Simulation summary

We ran HSE06 on r2SCAN geometries on an O atom (bonded to 1 In and 2 Ga; 2.20 Å from the defect) at an O vacancy (charge +2; the missing O was bonded to 2 In and 1 Zn; nearest metals Zn at 2.0 Å, In at 2.0 Å, In at 2.6 Å, Ga at 3.1 Å and Ga at 3.2 Å) in InGaZnO4 quenched into the amorphous state at 270 K ps⁻¹ (remark: such values missed their lab check; a learned potential made the glass) and found that its quadrupole coupling C_Q of ¹⁷O is 5.60 MHz.